Calculated properties

With DFT (PBEsol), we obtain for ZnSiN2 [R3m] (biaxially strained by +2.4% in the (0001) plane) an energy relative to the unstrained cell of 14.50 meV/atom and a mean in-plane stress, positive in tension of 9.097 GPa.
Calculations on HfZr2Ti3N6 [Cm] (+1.5% biaxial strain in the (001) plane) with DFT (PBEsol) yield a density of states within about 0.4 eV of the Fermi level of 0.379 states/eV per atom, an energy relative to the unstrained cell of 8.520 meV/atom and a mean in-plane stress, positive in tension of 8.557 GPa.
With DFT (PBEsol), we obtain for a sheet of In2BiSbSe3Te3 (remark: doubtful) an ionization potential of 5.62 eV.
Calculations on a sheet of Zr4Se4TeS3 with DFT (PBEsol) (remark: doubtful) yield an ionization potential of 5.53 eV.
Calculations on TiTa3Co8 [P-4m2] with DFT (PBE) yield a magnetic moment of 0.23 μB/atom.
With DFT (PBE), we obtain for PdAu2Bi [P3m1] (at 8 GPa) a density of states within about 0.2 eV of the Fermi level of 0.347 states/eV per atom.
With DFT (PBEsol), we obtain for InGa3B2P6 [P-4m2] a calculated band gap of 0.32 eV.
Calculations on Mn2Co3Ni3 [P-4m2] with MACE-MPA-0 (machine-learned potential) yield a formation energy of -0.04 eV/atom.